compound	space group	system	functional	remark	result
Ta$_2$MoCo$_8$Ni	P3m1	neutral Mo-on-Ta antisite defect (next to 10 Co, 3 Ni and 3 Ta), supercell of 36 atoms	HSE03	-	largest atomic spin magnetic moment 2.053 μ_B
ScCoZn	P31m	neutral H interstitial, 27-atom cell	hybrid DFT (HSE06)	-	DOS near E$_F$ (about ±0.4 eV) 0.532 states/eV per atom
Fe$_2$AgAl$_3$	P4/mmm	-	hybrid DFT (HSE06)	doubtful: it includes the strain energy of another functional's geometry	formation energy from the elements 0.09 eV per atom
SrSe$_2$	C2/c	neutral vacant Sr site, in the selenium-rich limit, using a cell of 24 atoms	optB88-vdW	doubtful: it includes the strain energy of another functional's geometry	E$_f$ 1.78 eV
YAuBi$_2$	-	(101)-oriented film, t$_{film}$ ≈ 8 Å, surface ∥ parent {112}_tet, Sn replacing the outermost Bi	hybrid DFT (HSE06)	-	computed bandgap 0.00 eV
LaHfNbN$_3$	P2$_1$/m	neutral vacant Nb site, supercell of 24 atoms	DFT (r2SCAN)	-	DOS near E$_F$ (about ±0.4 eV) 0.243 states/eV per atom
HfPo	P6$_3$/mmc	-	hybrid DFT (HSE06)	-	DOS near E$_F$ (about ±0.4 eV) 0.326 states/eV per atom
W$_2$VSnS$_8$	Imm2	-	DFT (r2SCAN)	-	DOS near E$_F$ (about ±0.4 eV) 0.211 states/eV per atom; spin polarization around the Fermi energy 34.32 %; largest atomic spin magnetic moment 1.247 μ_B